Computed values

Compound & System & Theory & Remark & Result \\
\hline
loss of H⁺ and H2O from the neutral complex [CeF3(H2O)4] to form [CeF3(OH)(H2O)2]⁻ in water & - & LC-ωPBE-D3(BJ)/SMD//B3LYP-D4 with no outer waters and a literature proton hydration energy & the same calculation in ωB97M-V/SMD missed its lab check; the method's mean absolute error on like measurements is 4.1 log units & negative base-10 logarithm of the acid dissociation constant at 25 °C 14.7 \\
solution-phase equilibrium [ScCl2(H2O)5]⁺ ⇄ [ScCl2(OH)(H2O)3] + H⁺ + H2O (solvent: water) & - & r2SCAN-D4/SMD//B3LYP-D4 with no outer waters and a literature proton hydration energy & the same calculation in ωB97M-V/SMD missed its lab check; the method's mean absolute error on like measurements is 4.0 log units & negative base-10 logarithm of the acid dissociation constant at 25 °C 0.2 \\
solution-phase equilibrium [Hg(C3H3O4)(H2O)4]⁺ ⇄ [Hg(C3H3O4)(OH)(H2O)2] + H⁺ + H2O (solvent: water) & ligand, in any protonation state: malonate & PBE0-D3(BJ)/SMD//B3LYP-D4 with 12 explicit outer waters & the same calculation in ωB97M-V/SMD missed its lab check; the method's mean absolute error on like measurements is 2.2 log units & negative base-10 logarithm of the acid dissociation constant at 25 °C 1.8 \\
aqueous-phase deprotonation [Hg(C2H3N3)(H2O)5]²⁺ → [Hg(C2H3N3)(OH)(H2O)2]⁺ + H⁺ + 2 H2O & ligand, in any protonation state: 1,2,4-triazole & ωB97M-V/SMD//B3LYP-D4 with 12 explicit outer waters & this method missed its lab check; the method's mean absolute error on like measurements is 1.6 log units & negative base-10 logarithm of the acid dissociation constant at 25 °C 3.7; standard reaction Gibbs energy at 25 °C 21.1 kJ/mol \\
the aqueous equilibrium [Hf(C2O4)(H2O)6]²⁺ ⇌ [Hf(C2O4)(OH)(H2O)4]⁺ + H2O + H⁺ & ligand, in any protonation state: oxalate & ωB97M-V/C-PCM//B3LYP-D4 with no outer waters and a literature proton hydration energy & the same calculation in ωB97M-V/SMD missed its lab check & negative base-10 logarithm of the acid dissociation constant at 25 °C -11.0 \\
acid ionization [Au(C2HO4)(H2O)](aq) ⇌ H⁺(aq) + [Au(C2O4)(H2O)]⁻(aq) & ligand, in any protonation state: oxalate & r2SCAN-D4/SMD//B3LYP-D4 with 12 explicit outer waters & the same calculation in ωB97M-V/SMD missed its lab check; the method's mean absolute error on like measurements is 2.6 log units & negative base-10 logarithm of the acid dissociation constant at 25 °C -0.7 \\
acid ionization [Ag(C3H3O4)(H2O)2](aq) ⇌ H⁺(aq) + [Ag(C3H2O4)(H2O)2]⁻(aq) & ligand, in any protonation state: malonate & ωB97M-V/C-PCM//B3LYP-D4 with no outer waters and a literature proton hydration energy & the same calculation in ωB97M-V/SMD missed its lab check & negative base-10 logarithm of the acid dissociation constant at 25 °C 9.6 \\
[Pd(HSO4)(H2O)3]⁺(aq) = [Pd(SO4)(H2O)3](aq) + H⁺(aq) & ligand, in any protonation state: sulfate & r2SCAN-D4/SMD//B3LYP-D4 with no outer waters and a literature proton hydration energy & the same calculation in ωB97M-V/SMD missed its lab check; the method's mean absolute error on like measurements is 4.0 log units & negative base-10 logarithm of the acid dissociation constant at 25 °C -7.3 \\
[Sc(C6H4O2)(H2O)4]⁺(aq) = [Sc(C6H4O2)(OH)(H2O)3](aq) + H⁺(aq) & ligand, in any protonation state: catecholate & ωB97M-V/SMD//B3LYP-D4 with 12 explicit outer waters & this method missed its lab check; the method's mean absolute error on like measurements is 1.6 log units & negative base-10 logarithm of the acid dissociation constant at 25 °C 7.1; standard reaction Gibbs energy at 25 °C 40.5 kJ/mol \\
acid ionization [Mn(C2H6O7P2)(H2O)4](aq) ⇌ H⁺(aq) + [Mn(C2H5O7P2)(H2O)4]⁻(aq) & ligand, in any protonation state: 1-hydroxyethane-1,1-diphosphonate & ωB97M-V/C-PCM//B3LYP-D4 with no outer waters and a literature proton hydration energy & the same calculation in ωB97M-V/SMD missed its lab check & negative base-10 logarithm of the acid dissociation constant at 25 °C 8.8 \\
aqueous-phase deprotonation [Co(C2H7NO)(H2O)4]³⁺ → [Co(C2H6NO)(H2O)4]²⁺ + H⁺ & ligand, in any protonation state: ethanolamine & ωB97M-V/SMD//B3LYP-D4 with 12 explicit outer waters & this method missed its lab check; the method's mean absolute error on like measurements is 1.6 log units & negative base-10 logarithm of the acid dissociation constant at 25 °C 2.4; standard reaction Gibbs energy at 25 °C 13.9 kJ/mol \\
solution-phase equilibrium [Ce(H3SiO4)2(H2O)6]⁺ ⇄ [Ce(H3SiO4)2(OH)(H2O)4] + H⁺ + H2O (solvent: water) & ligand, in any protonation state: silicate & PBE0-D3(BJ)/SMD//B3LYP-D4 with 12 explicit outer waters & the same calculation in ωB97M-V/SMD missed its lab check; the method's mean absolute error on like measurements is 2.2 log units & negative base-10 logarithm of the acid dissociation constant at 25 °C 8.7 \\
aqueous-phase deprotonation [Hg(C2H8N2)(H2O)4]²⁺ → [Hg(C2H8N2)(OH)]⁺ + H⁺ + 3 H2O & ligand, in any protonation state: ethylenediamine & ωB97M-V/SMD//B3LYP-D4 with 12 explicit outer waters & this method missed its lab check; the method's mean absolute error on like measurements is 1.6 log units & negative base-10 logarithm of the acid dissociation constant at 25 °C 4.9; standard reaction Gibbs energy at 25 °C 28.0 kJ/mol \\
conversion of aqueous [Sr(C3H3O4)(H2O)6]⁺ and H2O into [Sr(C3H2O4)(H2O)7] and H⁺ & ligand, in any protonation state: malonate & PBE0-D3(BJ)/SMD//B3LYP-D4 with no outer waters and a literature proton hydration energy & the same calculation in ωB97M-V/SMD missed its lab check; the method's mean absolute error on like measurements is 4.1 log units & negative base-10 logarithm of the acid dissociation constant at 25 °C 8.5 \\
[Sr(NH2OH)(H2O)7]2+ = [Sr(NH2OH)(OH)(H2O)6]+ + H+ (aqueous) & ligand, in any protonation state: hydroxylamine & LC-ωPBE-D3(BJ)/SMD//B3LYP-D4 with no outer waters and a literature proton hydration energy & the same calculation in ωB97M-V/SMD missed its lab check; the method's mean absolute error on like measurements is 4.1 log units & negative base-10 logarithm of the acid dissociation constant at 25 °C 14.6 \\
[Cd(C5H7O2)(H2O)4]⁺(aq) = [Cd(C5H7O2)(OH)(H2O)3](aq) + H⁺(aq) & ligand, in any protonation state: acetylacetonate & PBE0-D3(BJ)/SMD//B3LYP-D4 with 12 explicit outer waters & the same calculation in ωB97M-V/SMD missed its lab check; the method's mean absolute error on like measurements is 2.2 log units & negative base-10 logarithm of the acid dissociation constant at 25 °C 8.2 \\